Simulation summary

Formula; Space group; Case; Functional; Remark; Result
Ca2NiP; Amm2; -; HSE; -; "DOS near E_F (about ±0.2 eV) 0.502 states/eV per atom; mean Fermi velocity ⟨v_F⟩ 3.449 10⁵ m/s"
LiSeS7; Cm; -; vdW-DF2; -; ΔH_f -0.35 eV per atom
Cd4SnSb; P4/mmm; using the Mg4SnSb cell parameters; DFT-LDA; -; calculated E_g 0.00 eV
CrB-type VB; -; -; r²SCAN; -; "DOS near E_F (about ±0.2 eV) 0.290 states/eV per atom; mean Fermi velocity ⟨v_F⟩ 4.148 10⁵ m/s; isotropically averaged Drude plasma energy 4.181 eV; direction-averaged ρλ 13.16 10⁻¹⁶ Ω m²"
ErMo5; P4/mmm; -; PET-OMat-S (machine-learned potential); -; "G_H 72.83 GPa; E_VRH 190.2 GPa; elastic stiffness c11 307.7 GPa; elastic stiffness c12 120.1 GPa; elastic stiffness c13 98.17 GPa; elastic stiffness c33 239.1 GPa"
Ni2Ga2Sn; P-3m1; -; RPA@r²SCAN; -; ΔH_f -0.29 eV per atom
Ga4AlAs2Bi3; Imm2; using the Ga4AlAs2Sb3 cell parameters; r²SCAN; -; "mean NN distance 2.503 Å; mean Bi-site bond distance (CN = 4) 2.670 Å"
Ni3Zn3Ga; R-3m; -; vdW-DF-C09; -; volume 12.7 Å3/atom
Ba2BiI; R-3m; -; r²SCAN; -; effective mass of electrons 0.40 m_e
LiCa2AlO4; I-42m; -; AM05; -; effective mass of electrons 0.46 m_e
Nb3Co2Ga3; P-62m; -; PET-OMat-S (machine-learned potential); without LO-TO splitting; highest optical phonon frequency at Γ 236 cm⁻¹
CaCd7O8; P3m1; -; GGA-PBEsol; -; ΔH_f -1.25 eV per atom